Formula, Symmetry, Theory, Transverse acoustic velocity vT in polycrystalline form [km/s], Debye temperature ΘD from the average sound velocity [K]
Hf3Sc3Mn2Ru4, I4/mmm, MACE-MPA-0 (machine-learned potential), 2.767, 356.5